{"formula": "monoclinic BeCuGaSe3", "sg": "Cm, No. 8", "case": "Cm ordering, 57% unlike pairs", "xc": "optB86b-vdW", "remark": "doubtful: it includes the strain energy of another functional's geometry", "enthalpy of formation [eV atom⁻¹]": -0.5}
{"formula": "triclinic Sc2SnTeSe4", "sg": "P1, No. 1", "xc": "GW (G0W0@HSE06)", "calculated band gap [eV]": 2.0}
{"formula": "trigonal Ag7Sn2", "sg": "P-3m1, No. 164", "xc": "DFT (PBEsol)", "V/N [Å3/atom]": 18}
{"formula": "Sc2Au2Ag3", "sg": "C2/m", "xc": "DFT (PBEsol)", "enthalpy of formation [eV atom⁻¹]": -0.5}
{"formula": "tetragonal MoWO6", "sg": "P4mm, No. 99", "case": "uniaxial [110] strain of -0.8%", "xc": "DFT (PBEsol)", "remark": "doubtful", "electron effective mass m* [m_0]": 0.30}
{"formula": "tetragonal AlCoNi2C", "sg": "P4/mmm, No. 123", "xc": "PET-OMat-S (machine-learned potential)", "lowest ω_opt(Γ) (< 0 if imaginary) [1/cm]": 99.26}
{"formula": "orthorhombic LaPd4Ga", "sg": "Cmmm, No. 65", "xc": "PET-OMat-S (machine-learned potential)", "enthalpy of formation [eV atom⁻¹]": -0.8}
{"formula": "CaGaNO", "sg": "Pca21", "xc": "HSE06+BSE", "n_BSE(589 nm)": 2.170}